Simulation summary

A (001)-oriented surface of CuFe$_2$InSe$_4$ [I$\bar{4}$2m] (outermost layer half a plane of Fe, subsurface 2 Se, from the bulk band edges) was studied in r2SCAN, where its EA equals 5.25 eV. Within r2SCAN, a (100)-oriented surface of CuTi$_2$O$_2$(PO$_4$)$_2$ [P2$_1$/c] (outermost layer half a plane of Cu, subsurface O) is found to have a site-projected magnetic moment of the outermost Cu atoms of 0.64 Bohr magnetons. Within r²SCAN with HSE06 band edges, Co replacing Zn in Cu$_2$ZnSiSe$_2$S$_2$ [C2] (remark: further charges may be stable) is found to have a zero-phonon line for hole capture in charge state -1 of 1.52 eV, a reorganization energy for hole capture by the q = -1 defect of 0.18 eV, an average phonon energy for hole capture in charge state -1 of 33 meV, a HR factor S, lower limit (h⁺ capture, charge state -1) of 5.4, a classical barrier ΔE$_b$ for non-radiative hole capture in the -1 charge state of 2.55 eV and a vertical emission energy for radiative hole capture by the -1 state of 1.34 eV. The (10-2) surface of Cs2Mn(SO4)2·6H2O [P21/c] (ending in H over H and H) was studied in r²SCAN+U, where its surface relaxation Δz of the outer H atoms (relative to the slab center, outward positive) equals -1.09 angstrom. Al on the Tb site in Sr$_2$TbAlSe$_5$ [Cmc2$_1$] was studied in r²SCAN+rVV10 with HSE06 band edges, where its number of unpaired non-4f electrons (q = +1) equals 1 and its number of unpaired non-4f electrons (q = 0) equals 0.00. Within r2SCAN, a (010)-oriented surface of Ti$_2$Ge$_3$Si [Pmma] (outermost layer TiGe$_2$, subsurface TiGeSi) is found to have a work function of 4.40 eV. The (100) surface of MnCo4Al5 [P4/mmm] (ending in 5 Al over MnCo4) was studied in r2SCAN, where its work function equals 3.60 eV. Within r2SCAN, Mg on Zr's site next to Ta on Zr's site in monoclinic ZrO2 [P21/c] (remark: the host may rearrange around Mg_Zr–Ta_Zr(+1)) is found to have a (+/-) CTL above the VBM of 0.38 eV. Within r²SCAN+rVV10, a (001)-oriented surface of V$_5$Te$_8$ [C2/m] (outermost layer Te, subsurface 2 V) is found to have a work function of 4.90 eV. Within r2SCAN, the (100) surface of Sc3Co2Si4 [C2/m] (ending in half a plane of Sc over Si) is found to have a γ$_{surf}$ of 1.64 J/m². Within r²SCAN+U, a (021)-oriented surface of SrW$_2$O$_6$ [C2/m] (outermost layer O, subsurface O and W) is found to have a γ$_{surf}$ of 0.74 J/m². Within HSE06, a (010)-oriented surface of sodium strontium orthoborate [P2$_1$/c] (outermost layer Na, subsurface O, from the bulk band edges) is found to have an EA of -0.55 eV.